{"formula": "CuGaTeS", "sg": "Cc", "xc": "r2SCAN meta-GGA", "formation energy [eV per atom]": -0.50}
{"formula": "trigonal Na3Bi", "sg": "P-3c1", "xc": "DFT-LDA", "remark": "doubtful: it includes the strain energy of another functional's geometry", "formation energy [eV per atom]": -0.42, "lab value": "Na3Bi (P63/mmc): formation enthalpy -191 kJ/mol"}